Calculated properties

r2SCAN run on MoSrO₄ in C2/c, monoclinic, on the lattice of HgMoO4 finished: m_h* (harmonic average over directions) = 1.718 mₑ
TASK run on Si₂H₇NS in Cc, monoclinic, -0.75% biaxial strain in the (001) plane (remark: doubtful: the cells may differ in a second way, such as a distortion that only some of them made, so their differences needn't come from the stated change) finished: m_h* (harmonic average over directions) = 1.548 mₑ